In-Ga-O in the amorphous phase (In:Ga at. ratio 1:2), O atom (bonded to 1 In and 2 Ga; 3.38 Å from the defect) at an O vacancy (charge 0; the missing O was bonded to 1 In and 2 Ga; nearest metals In at 1.6 Å, Ga at 1.7 Å, Ga at 2.4 Å, Ga at 3.2 Å and Ga at 3.7 Å) | LAK on r2SCAN geometries (remark: such values missed their lab check; a learned potential made the glass) | nuclear quadrupole coupling constant C_Q of ¹⁷O: 4.51 MHz
a 6-layer stack of MoS2 in AbA BcB AbA CaC BcB CaC stacking, sites lettered from the bottom, anions in capitals | r2SCAN+rVV10 (remark: not checked against measurements) | energy of the valence band top at the Gamma point measured from the vacuum level above: -5.448 eV | projected weight of the highest-energy valence band state on layer 1 from the bottom: 9 % | projected weight of the highest-energy valence band state on layer 2 from the bottom: 39 % | projected weight of the highest-energy valence band state on layer 3 from the bottom: 35 % | projected weight of the highest-energy valence band state on layer 4 from the bottom: 14 % | projected weight of the highest-energy valence band state on layer 5 from the bottom: 3 %
elementary step SiHI2* → SiI2* + H* on the Si-terminated (110) surface of Mo3Si at a preadsorbed Si coverage of 11.8 nm⁻², simulation cell of 1.35 nm² in the surface plane | optB88-vdW//rev-vdW-DF2 (remark: the same calculation in rev-vdW-DF2 missed its lab check on clean surfaces' barriers; the surface itself rearranges; an adsorbed state may be short-lived) | activation barrier for the back reaction starting from separately adsorbed products: 1.02 eV
the gas-phase dissociative electron attachment e⁻ + Ti(C5Me5)H3 → Ti(C5Me5)H2 + H⁻ | B2GP-PLYP-D3(BJ)//ωB97X-D3(BJ) (remark: not checked against measurements) | 0 K thermochemical limit for the reaction: 2.00 eV
ligand-exchange equilibrium [NbO(OH)3(H2O)2] + C2H4O2 ⇌ [NbO(C2H3O2)(OH)2(H2O)2] + H2O in water, ligand, in any protonation state: acetate | DLPNO-CCSD(T)/CBS//B3LYP-D4 plus ωB97M-V/SMD solvation with no outer waters (remark: not checked against measurements, and ωB97M-V/SMD's mean absolute error on binding constants is 9.3 log units) | common logarithm of the reaction equilibrium constant at 25 °C: 2.1
Si2Cl6 adsorbed on the hydroxylated bixbyite In2O3 (111) surface (3.4 bridging OH nm⁻²), adsorbed as the whole molecule, 0.56 per square nanometre | r2SCAN+rVV10 (remark: at best metastable, as a reacted form is lower in r2SCAN+rVV10; a bond of the surface opens) | slab deformation energy: 1.95 eV | adsorbate deformation energy: 3.51 eV | interaction energy (E_int) of the distorted fragments, adsorbate and surface: -7.43 eV | ΔEc,nl on adsorption (nonlocal dispersion term): -0.64 eV
amorphous In-Ga-Zn oxide (In:Ga:Zn = 3:2:1), O atom (neighbours Ga at 1.90 Å (which has 5 O), Zn at 1.93 Å (4 O), Zn at 1.97 Å (5 O), In at 2.64 Å (5 O); 2.66 Å from the defect) at an O vacancy (charge +2; the missing O was bonded to 2 In, 1 Ga and 1 Zn; nearest metals In at 2.4 Å, In at 2.5 Å, Ga at 2.6 Å, Zn at 2.9 Å and Zn at 3.0 Å), 1 eV broadening, energy scale calibrated to ZnO's measured peak | r2SCAN with half a core hole (remark: not checked against measurements; a learned potential made the glass) | O K-edge XANES peak height (absolute cross section, peak 1 of 2): 1.48 Mb | peak absorption cross section at the oxygen K edge (2nd peak out of 2): 0.79 Mb
[Cu(C6H5O3)(H2O)4]⁺(aq), octahedral, doublet, ligand bound by 1 carbonyl O and 1 phenolic O; ligand, in any protonation state: maltolate | B3LYP-D4/C-PCM with no outer waters | highest harmonic vibrational frequency: 3845 cm-1
amorphous form of Ga2O3, O atom (bonded to 3 Ga at 1.87 to 2.10 Å), defect-free, melt-quenched sample 6 | r2SCAN with semicore states (remark: such values missed their lab check; a learned potential made the glass) | nuclear quadrupole coupling constant C_Q of ¹⁷O: 4.17 MHz
reaction Ir(MeCp)(chd)* + H* → Ir(chd)* + MeCpH* on Ir(100), MeCpH: 1-methylcyclopentadiene, chd: 1,3-cyclohexadiene | rev-vdW-DF2 (remark: this method missed its lab check; an adsorbate's ring lies on the surface, and has nearly left its metal; the saddle is only one stage's, and another may be higher; the barrier may be far too high, as the path may not begin at the reactant's lowest pose; DFT didn't follow the whole path) | activation energy Ea (reference: reactants adsorbed separately): 1.10 eV
bixbyite-structure Y2O3(111) slab, originally clean, partially S-exchanged (4.6 O per nm² replaced), reaction O(surface) + H2S(g) → S(surface) + H2O(g), lateral cell area of 1.94 nm² | RPBE//r2SCAN+rVV10 (remark: not checked against measurements; a rebuilt layer, which a real surface needn't reach) | mean reaction energy between zero coverage and this coverage: 0.12 eV | incremental reaction energy, averaged from 3.1 per nm² up to this coverage: 0.20 eV
O vacancy in the vicinity of the a-Al2O3/a-ZrO2 interface, 0.9 Å into the amorphous Al2O3 from interface 1, total charge +2, reaction: H in the O vacancy + H on a nearby anion → the vacancy + H2 | HISS + transition-state theory with a kT/h prefactor (remark: one path at one site in one model; an end point may not be fully relaxed; may include a change elsewhere in the stack; not checked against measurements) | log10 of the ZPE-corrected forward rate constant in s⁻¹ at 125 °C: 3.2 | log10 of the ZPE-corrected forward rate constant in s⁻¹ at 400 °C: 7.4
alpha-GaN, Fe-P pair (Fe(Ga)–P(N)), charge -1, spin 2, about Cs symmetry, nucleus: N with 4 Ga at 1.95 to 1.98 Å, 2.79 Å from the atom with the most spin | DD-PBE0 on HSE06 geometries | ¹⁴N Fermi contact hyperfine constant: 3.80 MHz | ¹⁴N dipolar HFCC A_dip (A∥ = A_iso + 2A_dip): 0.41 MHz | ¹⁴N NQCC: 0.12 MHz | net unpaired spin inside the atomic Voronoi polyhedron: 0.027 electrons
Ga-Zn-O in the amorphous phase (Ga:Zn at. ratio 2:1), O atom (bonded to 2 Ga and 1 Zn; 3.63 Å from the defect) at interstitial H (charge -1; as a hydroxyl; nearest metals Ga at 2.4 Å, Zn at 2.4 Å, Zn at 2.5 Å, Ga at 3.0 Å and Ga at 3.4 Å) | HSE06 on r2SCAN geometries (remark: such values missed their lab check; a learned potential made the glass; metals trap two of the electrons; includes a lasting rearrangement of the glass) | nuclear quadrupole coupling constant C_Q of ¹⁷O: 5.64 MHz
α-Al2O3 (R-3c), C-Si pair (C(Al)–Si(Al)), charge +1, spin 1/2, about C3 symmetry, nucleus: O with 4 Al at 1.84 to 1.96 Å, 2.57 Å from the atom with the most spin, mean of 3 alike | r2SCAN on HSE06 geometries | electric quadrupole interaction constant eQV_zz/h of O-17: 2.40 MHz | net unpaired spin inside the atomic Voronoi polyhedron: 0.018 electrons
amorphous In-Ga-Zn-O (In:Ga:Zn = 1:1:2), O atom (bonded to 1 In and 2 Ga; 2.46 Å from the defect) at interstitial H (charge -1; as H on metal; nearest metals Zn at 1.6 Å, Ga at 1.8 Å, Zn at 2.9 Å, Ga at 3.0 Å and Ga at 3.3 Å) | HSE06 on r2SCAN geometries (remark: such values missed their lab check; a learned potential made the glass; usually not the lowest form at this charge; includes a lasting rearrangement of the glass) | nuclear quadrupole coupling constant C_Q of ¹⁷O: 6.69 MHz
a-SiO2 surface at a coverage of 4.1 OH/nm², band of the Si-O stretch of O bonded to Hf and Si (mixed with the symmetric Hf-O stretch of O bonded to Hf and Si; the highest in wavenumber of 3 such; one mode per cell) at the reacting site after the step O-H* + (O)2HfCl2* → (O)3HfCl* + HCl (earlier: HfCl4 binds at O-H and loses Cl as HCl, then the grafted group loses Cl as HCl to another O-H), lateral cell size 1.5 nm² | rev-vdW-DF2 (remark: such values missed their lab check in r2SCAN+rVV10; one small patch, and a learned potential made the glass; the product may have lower forms) | ω_harm: 1063 cm-1
product complex of the gas-phase ligand exchange Ta((CH3)3CN)(N(CH3)2)3 + BCl3 → Ta((CH3)3CN)(N(CH3)2)2Cl + BCl2N(CH3)2, S = 0 | PW6B95-D3(BJ)//ωB97X-D3(BJ) (remark: not checked against measurements) | relative enthalpy at 298 K (vs. separated reactants): -266.1 kJ/mol
IrAl (Pm-3m), Bi migration by the vacancy mechanism, on Ir's site, paired with a vacancy of Ir | optB86b-vdW on r2SCAN geometries (remark: not checked against measurements; may not be converged with the cell's size) | vacancy–solute binding energy, positive for attraction: 0.34 eV
Rh(EtCp)(cod) adsorbed on Rh(211) precovered with 7.9 NH per nm², 1.78 nm² cell, cod: 1,5-cyclooctadiene | rev-vdW-DF2 (remark: this method missed its lab check on clean surfaces; an adsorbate's ring lies on the surface, and has nearly left its metal; an adsorbed state may be short-lived; it binds differently on the clean surface) | adsorption energy penalty vs. the clean surface (positive = weaker binding): 2.28 eV
gaseous ZrC10H27N3Si in the saturated vapor over solid Zr2(C6H15NSi)2(NMe2)4 (C6H15NSi has SMILES CC[Si]([N-2])(CC)CC), molecular crystal, SG P21/c, 2 f.u./primitive cell, hypothetical packing modeled on the Ti analog | r2SCAN+rVV10//rev-vdW-DF2 (remark: the same calculation in rev-vdW-DF2 missed its lab check on differences between like compounds; melting and decomposition are ignored) | mole fraction at the temperature giving a vapor pressure of 1 Torr: 4.6e-20
a-InGaZnO4 surface at a coverage of 6.9 OH/nm², band of the symmetric Sn-C stretch of CH3 bonded to Sn (one mode per cell) at the reacting site before the step O-SnMe3* + H2O → O-SnMe2(OH)* + CH4 (earlier: SnMe4 binds at O-H and loses Me as CH4), lateral cell size 1.2 nm² | rev-vdW-DF2 (remark: such values missed their lab check in r2SCAN+rVV10; one small patch, and a learned potential made the glass) | ω_harm: 477 cm-1
gas-phase dissociation SiEt(NMe2)⁺ → SiEt + NMe2⁺ (rearranged) | ωB97M-V//ωB97X-D3(BJ) (remark: not checked against measurements) | ΔE_diss(0 K): 2.30 eV
hydroxylated hexagonal La2O3(0001), with 10.0 OH per nm², Mo atom (bonded to 2 O and 2 Cl, and to 2 O of the surface) of intact adsorbed MoO2Cl2, coverage 0.83 per nm² | r2SCAN ΔSCF on r2SCAN+rVV10 geometries (remark: not checked against measurements; one of several forms of this termination; the surface is metastable, as it has a lower form; partly dissociated, with a bond stretched by over 18%; a bond of the surface opens; a little less sure, as it converged slowly; less sure for a transition metal in a compound) | Mo 3d5/2 core-level shift relative to Mo bonded to 2 O and 2 Cl in gas-phase MoO2Cl2: -3.65 eV | Mo 3d5/2 XPS shift, final-state part (ref. Mo bonded to 2 O and 2 Cl in MoO2Cl2 gas): -1.62 eV